{"compound": "Ag1 Pd1 Zr1(110)", "space_group": "I4mm, tetragonal", "system": "film thickness 7.4 Å", "method": "GGA-PBEsol", "electronic density of states near the Fermi level (within about 0.2 eV) [states/eV per atom]": 0.681}
{"compound": "Fe1 Ir2 W1", "space_group": "P4/mmm, tetragonal", "system": "neutral missing W atom, 32-atom supercell", "method": "r²SCAN", "electronic density of states near the Fermi level (within about 0.4 eV) [states/eV per atom]": 0.667, "spin polarization near the Fermi level [%]": -6.63, "net spin magnetization integrated over the cell [μB]": 17.34, "largest single-site spin moment (m_max) [μB]": 2.780}
{"compound": "Ca1 Cu1 Mg1(010)", "space_group": "P21/c, monoclinic", "system": "film thickness 8.5 Å", "method": "HSE", "electronic density of states near the Fermi level (within about 0.2 eV) [states/eV per atom]": 0.505}
{"compound": "As2 Ga1 In5 Sb4", "space_group": "Cm, monoclinic", "system": "Ti dopant on an In site (site 2 of 5), substituted fraction x = 1/15", "method": "PBEsol+SOC", "remark": "doubtful: the moment doesn't fit the electron count, so bands are partly filled on this k-mesh", "net spin magnetization integrated over the cell [μB]": 0.838, "largest single-site spin moment (m_max) [μB]": 0.723, "maximum absolute local orbital moment [μB]": 0.014}
{"compound": "Pd5 Zr3(110)", "space_group": "P4/mmm, tetragonal", "system": "film thickness 9.7 Å", "method": "PET-MAD-S 1.6 (machine-learned potential)", "specific surface energy [J/m²]": 1.57}
{"compound": "CrB-type ZrSi", "system": "Bi dopant on a Si site, substituted fraction x = 1/12", "method": "r²SCAN+rVV10", "substitution energy [eV]": 3.00}
{"compound": "Fe4 Hf5 Pd1", "space_group": "P4/mmm, tetragonal", "method": "r²SCAN+rVV10", "remark": "doubtful: it includes the strain energy of another functional's geometry", "enthalpy of formation [eV per atom]": -0.23}
{"compound": "Ga3 Ni4 Sn1 Sr2", "space_group": "C222, orthorhombic", "system": "Tl dopant on a Ga site (4-fold site), substituted fraction x = 1/9", "method": "GGA-PBEsol", "a-axis lattice constant [Å]": 6.086, "b-axis length [Å]": 6.129, "lattice parameter c [Å]": 9.778, "average nearest-neighbor distance at the 4-coordinate dopant site [Å]": 2.680, "per-atom volume change ΔV/V0 [%]": 1.681}
{"compound": "Pt4 Th3", "space_group": "R-3, rhombohedral", "method": "r²SCAN", "enthalpy of formation [eV per atom]": -1.31}
{"compound": "Ba2 Fe1 Nb1 O6", "space_group": "Fm-3m, cubic", "method": "r²SCAN", "remark": "not the ground state", "largest single-site spin moment (m_max) [μB]": 4.081}
{"compound": "TaFe2Sn", "space_group": "Fm-3m", "method": "r²SCAN", "remark": "not the ground state", "a-axis lattice constant [Å]": 6.195}
{"compound": "S2 W3", "space_group": "I4/mmm, tetragonal", "method": "GFN1-xTB (tight binding)", "calculated band gap Eg [eV]": 0.00}